Q: What does r2SCAN+rVV10 give for amorphous niobium silicon zirconium oxide (Si/(Nb+Si+Zr) = 0.26, Zr/(Nb+Si+Zr) = 0.13) (remark: a learned potential made the glass; the cells have voids)?
A: The ε_∞ is 3.77 and the static permittivity ε_s is 16.3.

Task: estimate the r2SCAN+rVV10 result for amorphous Ga–Ge–As–Se (12 at.% Ga, 11 at.% Ge, 28 at.% As and 49 at.% Se) (remark: a learned potential made the glass).
Answer: ε_∞ 9.45 and static permittivity ε_s 14.9

Q: What does r2SCAN+rVV10 give for amorphous boron lanthanum silicon oxide (La/(B+La+Si) = 0.37, Si/(B+La+Si) = 0.07) (remark: a learned potential made the glass)?
A: The ε_∞ is 3.05 and the static permittivity ε_s is 11.2.

Task: estimate the r2SCAN+rVV10 result for amorphous tin gallium germanium oxide (Ga/(Sn+Ga+Ge) = 0.23, Ge/(Sn+Ga+Ge) = 0.2) (remark: a learned potential made the glass).
Answer: ε_∞ 3.87 and static permittivity ε_s 13.3